Simulation summary

crystal & space group & system & theory & remark & electronic DOS in a window of about ±0.4 eV centered on the Fermi energy [states/eV per atom] \\
\hline
InB₄P₅ & Cm & neutral P self-interstitial, calculated in a cell of 30 atoms & HSE06 & - & 0.054 \\
Zr₄C₂SiSn & P6̄m2 & neutral C monovacancy, calculated in a cell of 32 atoms & HSE06 & - & 0.346 \\
Al₅Cu₂Ag₃ & Cm & - & r²SCAN & - & 0.249 \\
V2GaC & P63/mmc & Cr substituting for V, 1 in 16 & r²SCAN & - & 0.576 \\
VB (vanadium monoboride) & P2₁/m & - & revTPSS & - & 0.323 \\
Mg5AgIn4 & P4/mmm & neutral Mg-on-Ag antisite, 40-atom cell & LDA & doubtful & 0.345 \\
InPd₃Mg₄ & P4/mmm & substitutional Sn impurity at the Mg site, sublattice concentration 1/16 & rVV10 & - & 0.339 \\
μ-phase Ni₆Ta₇ & - & - & PBEsol & - & 0.928 \\